Computed values

formula & space group & system & functional & remark & result \\
\hline
Zr$_2$ZnN & No. 63 & - & PET-OMAD-S (machine-learned potential) & - & formation energy -1.20 eV/atom \\
Y2GaTe & R-3m & (11-20) surface, 10.1 Å film & DFT-r2SCAN & - & E$_{vac}$ − E$_F$ 3.15 eV \\
lithium metaplumbate (Li$_2$PbO$_3$) & No. 15 & (010) surface plane, t$_{film}$ = 13.9 Å & DFT-r2SCAN & - & ionization potential (IP) 5.60 eV \\
Zr$_4$TiN$_5$ & No. 87 & - & DFT (LDA) & - & electronic density of states near the Fermi level (within about 0.2 eV) 0.394 states/eV per atom \\
SrHfIr2Al & I-4m2, #119 & - & DFT-HSE06 & doubtful: it includes the strain energy of another functional's geometry & formation energy -0.78 eV/atom \\
PbSnS$_2$(010) surface & No. 59 & t$_{film}$ = 11.7 Å & DFT-r2SCAN & - & ionization potential (IP) 4.36 eV \\
Nb$_3$Mo$_3$CoAl & No. 146 & gold on the cobalt site (Au$_{\mathrm{Co}}$), site fraction 1/4 & DFT-r2SCAN & - & unit cell dimension a 7.128 Å; unit-cell parameter c 8.720 Å; mean dopant–neighbour distance over the 12 closest atoms 2.875 Å; relative change in mean atomic volume 1.211 % \\
Zr$_2$AuZn & No. 123 & - & DFT-HSE06 & - & theoretical VBM–CBM gap 0.00 eV \\
MgGa2SnN4 & I-42m & - & r2SCAN+D3(BJ) & - & theoretical largest energy gap near the Fermi level 1.639 eV; theoretical E$_{LUMO}$ − E$_{HOMO}$ 1.639 eV \\
SrAl$_2$As$_2$(11$\bar{2}$0) surface & No. 194 & t$_{film}$ = 4.0 Å & GW (G0W0 from r2SCAN) & - & theoretical VBM–CBM gap 2.10 eV \\
Ti$_6$MnP$_2$(10$\bar{1}$0) surface & No. 189 & t$_{film}$ = 11.7 Å & DFT-r2SCAN & doubtful & magnetization M 0.17 μB/atom \\
Ta$_3$Nb$_2$W$_5$(110) surface & No. 10 & t$_{film}$ = 7.1 Å & optPBE-vdW & doubtful & electronic density of states near the Fermi level (within about 0.2 eV) 0.984 states/eV per atom \\